{"compound": "rocksalt thallium bromide", "method": "SOGGA", "remark": "without LO-TO splitting", "highest optical phonon frequency at Γ [cm^-1]": 60, "experiment": "TlBr (Pm-3m): zone-centre TO phonon = 43 cm⁻¹ (infrared reflectivity oscillator fit)"}
{"compound": "Bi₄SeTe₅", "space_group": "No. 166", "system": "-1.6% [11̄00] uniaxial strain", "method": "rVV10", "total energy per atom referenced to zero strain [meV per atom]": 1.326, "axial stress under uniaxial loading (tensile positive) [GPa]": -0.754}
{"compound": "CaZnOS (calcium zinc oxysulfide)", "space_group": "No. 186", "system": "+1.5% axial strain along [112̄0] at fixed cross-section", "method": "DFT-r2SCAN", "lowest Γ-point phonon frequency excluding acoustic modes (imaginary reported as negative) [cm^-1]": 66.45, "relative permittivity ε_r (electronic contribution, averaged over directions)": 4.432, "directionally averaged long-wavelength refractive index": 2.105}
{"compound": "Hf₂SSe₂Te", "space_group": "No. 6", "method": "r2SCAN+D3(BJ)", "length of lattice vector a [Å]": 6.441, "lattice constant b [Å]": 3.775, "cell length c [Å]": 6.524, "mass density [g/cm3]": 7.063, "average nearest-neighbor distance [Å]": 2.637, "average distance d_avg from Hf to the 6 nearest atoms [Å]": 2.690}
{"compound": "MgTe", "space_group": "Fm-3m", "method": "DFT-r2SCAN", "length of lattice vector a [Å]": 5.949, "mass density [g/cm3]": 4.792, "average nearest-neighbor distance [Å]": 2.975, "average distance d_avg from Te to the 6 nearest atoms [Å]": 2.975, "experiment": "MgTe (phase not stated): density = 3.86 g/cm³"}
{"compound": "TaSi₄GeC₄", "space_group": "No. 8", "method": "optB88-vdW", "remark": "doubtful: it includes the strain energy of another functional's geometry", "formation energy per atom [eV atom⁻¹]": 0.11}
{"compound": "intermetallic MgAg₂Al₂", "space_group": "No. 12", "system": "at 3 GPa", "method": "DFT-r2SCAN", "mean atomic volume [Å³/atom]": 16.8}
{"compound": "intermetallic NbPt", "space_group": "No. 38", "method": "DFT-PBEsol", "Θ_D (elastic) [K]": 302.0}
{"compound": "Sc₆Bi₂SbS₃", "space_group": "No. 12", "system": "+1.6% [010] uniaxial strain", "method": "DFT (LDA)", "mean density of states in a window of roughly ±0.4 eV centred on E_F [states/eV per atom]": 0.538, "total energy per atom referenced to zero strain [meV per atom]": 1.260, "axial stress under uniaxial loading (tensile positive) [GPa]": 1.487}
{"compound": "intermetallic NiCu₄Al₅", "space_group": "No. 123", "method": "LAK", "remark": "doubtful: it includes the strain energy of another functional's geometry", "formation energy per atom [eV atom⁻¹]": -0.26}
{"compound": "Cs3K2AgSb2", "space_group": "R-3m", "system": "-3% biaxial strain in the (0001) plane", "method": "OFR2", "total energy per atom referenced to zero strain [meV per atom]": 10.29, "average in-plane stress (tensile positive) [GPa]": -1.435}
{"compound": "AlGaP₂O₈", "space_group": "No. 5", "method": "DFT-r2SCAN", "formation energy per atom [eV atom⁻¹]": -2.58}